Computed values

vertical PbO/BiOBr heterostructure of monolayers
functional: r2SCAN+rVV10 with HSE06 band edges
remark: this method failed a lab check: barrier for holes
valence-band edge of the bottom layer above that of the top layer: -2.50 eV

vertical InSe/MoSe2 heterostructure of monolayers
functional: r2SCAN+rVV10 with HSE06 band edges
remark: this method failed a lab check: barrier for holes
valence-band edge of the bottom layer above that of the top layer: 0.821 eV

vertical Bi2Se3/SnS2 heterostructure of monolayers
functional: r2SCAN+rVV10 with HSE06 band edges
remark: this method failed a lab check: barrier for holes
valence-band edge of the bottom layer above that of the top layer: -1.02 eV

vertical MgCl2/MgPSe3 heterostructure of monolayers
functional: r2SCAN+rVV10 with HSE06 band edges
remark: this method failed a lab check: barrier for holes
valence-band edge of the bottom layer above that of the top layer: 2.64 eV

vertical LaOI/In2Se3-oct heterostructure of monolayers
functional: r2SCAN+rVV10 with HSE06 band edges
remark: this method failed a lab check: barrier for holes
valence-band edge of the bottom layer above that of the top layer: 0.116 eV

vertical ZrSeS/PtTe2 heterostructure of monolayers
functional: r2SCAN+rVV10 with HSE06 band edges
remark: unreliable, as it has next to no gap; this method failed a lab check: barrier for holes
valence-band edge of the bottom layer above that of the top layer: 1.39 eV

vertical PtTeSe/Bi2Se3 heterostructure of monolayers
functional: r2SCAN+rVV10 with HSE06 band edges
remark: this method failed a lab check: barrier for holes
valence-band edge of the bottom layer above that of the top layer: -0.700 eV

vertical WS2/BiOI heterostructure of monolayers
functional: r2SCAN+rVV10 with HSE06 band edges
remark: this method failed a lab check: barrier for holes
valence-band edge of the bottom layer above that of the top layer: -0.938 eV

vertical AlOCl/HfS3 heterostructure of monolayers
functional: r2SCAN+rVV10 with HSE06 band edges
remark: this method failed a lab check: barrier for holes
valence-band edge of the bottom layer above that of the top layer: 2.34 eV

vertical PtO2/In2Se3-oct heterostructure of monolayers
functional: r2SCAN+rVV10 with HSE06 band edges
remark: this method failed a lab check: barrier for holes
valence-band edge of the bottom layer above that of the top layer: 1.20 eV

vertical SrFI/MoO3 heterostructure of monolayers
functional: r2SCAN+rVV10 with HSE06 band edges
remark: unreliable, as it has next to no gap; this method failed a lab check: barrier for holes
valence-band edge of the bottom layer above that of the top layer: -2.35 eV

LaOI on WS2
functional: r2SCAN+rVV10 with HSE06 band edges
remark: this method failed a lab check: barrier for holes
valence-band edge of the bottom layer above that of the top layer: 1.14 eV

SnS2 on GeH
functional: r2SCAN+rVV10 with HSE06 band edges
remark: unreliable, as it has next to no gap; this method failed a lab check: barrier for holes
valence-band edge of the bottom layer above that of the top layer: 2.28 eV

vertical PtSeTe/HfS2 heterostructure of monolayers
functional: r2SCAN+rVV10 with HSE06 band edges
remark: unreliable, as it has next to no gap; this method failed a lab check: barrier for holes
valence-band edge of the bottom layer above that of the top layer: -1.89 eV

CdBr2 on SnS
functional: r2SCAN+rVV10 with HSE06 band edges
remark: this method failed a lab check: barrier for holes
valence-band edge of the bottom layer above that of the top layer: 2.85 eV